DFT-PBEsol run on monoclinic Y6C2NO3 (space group C2/m) finished: longitudinal sound velocity vl (polycrystalline) = 7.045 km/s, polycrystalline transverse sound velocity = 4.255 km/s, Debye characteristic temperature from elastic data = 574.0 K
WC run on RhIn2 (space group Cmc21) finished: density of electronic states g(E) within roughly 0.2 eV on either side of the Fermi level = 0.448 states/eV per atom
DFT-HSE06 run on orthorhombic CoCuAl2 (space group Pmc2_1) finished: calculated bandgap energy = 0.00 eV
DFT-PBEsol run on orthorhombic AuP (space group Imma) finished: volume = 20.2 Å3/atom